Simulation summary

rhombohedral Li2Cd3O4 (0001) surface (space group R-3m, No. 166); the study of adsorption in HSE06+D4 (starting from r²SCAN's structures) (remark: at this coverage); E_ads(H) from HSE06+D4 0.19 eV
hexagonal HfRhGe (11-21) surface (space group P-62m, No. 189); the study of adsorption in HSE06+D4 (starting from r²SCAN's structures) (remark: on one of two sides that nearly tie); E_ads(H) from HSE06+D4 -0.86 eV
ThCr2Si2-type SrRh2As2 (103) surface; the study of adsorption in HSE06+D4 (starting from r²SCAN's structures); E_ads(H) from HSE06+D4 -0.20 eV; CO adsorption energy (HSE06+D4) -1.532 eV; HSE06+D4 adsorption energy difference ΔE_H* − ΔE_CO* 1.33 eV
monoclinic Mg4Zr (40-1) surface (space group C2/m, No. 12); the study of adsorption in HSE06+D4 (starting from r²SCAN's structures); E_ads(H) from HSE06+D4 -0.70 eV; E_ads(S) from HSE06+D4 -2.75 eV; HSE06+D4 adsorption energy difference (H minus S) 2.05 eV
MgTi3Ni4 (space group R-3m), (0001) surface; the study of adsorption in HSE06+D4 (starting from r²SCAN's structures); E_ads(H) from HSE06+D4 -0.58 eV
monoclinic CuBeGaTe3 (010) surface (space group Cm, No. 8), slab: large; the study of adsorption in HSE06+D4 (starting from r²SCAN's structures) (remark: at this coverage); E_ads(H) from HSE06+D4 0.72 eV
monoclinic Ca2Cu2HfS5 (101) surface (space group C2/m, No. 12); the study of adsorption in HSE06+D4 (starting from r²SCAN's structures) (remark: at this coverage); E_ads(H) from HSE06+D4 0.12 eV
orthorhombic BaCu2Zn3 (110) surface (space group Cmcm, No. 63); the study of adsorption in HSE06+D4 (starting from r²SCAN+rVV10's structures); E_ads(H) from HSE06+D4 -0.58 eV
monoclinic Tl3BiTe (101) surface (space group P21/m, No. 11); the study of adsorption in HSE06+D4 (starting from r²SCAN's structures) (remark: at this coverage); E_ads(H) from HSE06+D4 0.63 eV
hexagonal HfRuGa (11-21) surface (space group P-62m, No. 189); the study of adsorption in HSE06+D4 (starting from r²SCAN's structures) (remark: on one of two sides that nearly tie); E_ads(H) from HSE06+D4 -1.21 eV
cubic Laves phase ZrMo2 (111) surface; the study of adsorption in HSE06+D4 (starting from r²SCAN's structures); E_ads(H) from HSE06+D4 -1.04 eV
Hf2ZrO (space group Cc), (021) surface; the study of adsorption in HSE06+D4 (starting from r²SCAN's structures); E_ads(H) from HSE06+D4 -1.53 eV
Gd3AlO (space group Pm-3m), (100) surface; the study of adsorption in HSE06+D4 (starting from r²SCAN's structures); E_ads(H) from HSE06+D4 -1.02 eV
monoclinic Hg3TeS2 (010) surface (space group Cc, No. 9); the study of adsorption in HSE06+D4 (starting from r²SCAN's structures) (remark: at this coverage); E_ads(H) from HSE06+D4 0.88 eV
tetragonal BaGe2P2 (100) surface (space group P42mc, No. 105); the study of adsorption in HSE06+D4 (starting from r²SCAN+rVV10's structures) (remark: at this coverage); E_ads(H) from HSE06+D4 -0.68 eV
half-Heusler TaRuSb (110) surface; the study of adsorption in HSE06+D4 (starting from r²SCAN+rVV10's structures); E_ads(H) from HSE06+D4 -0.80 eV